Calculated properties

Compound, Symmetry, Case, Method, Remark, Density of states within about 0.2 eV of the Fermi energy [states/eV per atom]
Ag2Cu3Se4, P-43m, -, DFT-PBEsol, doubtful, 0.730
PdNi3Si4, Pm, biaxially strained by +2% in the (100) plane, DFT-PBEsol, -, 0.336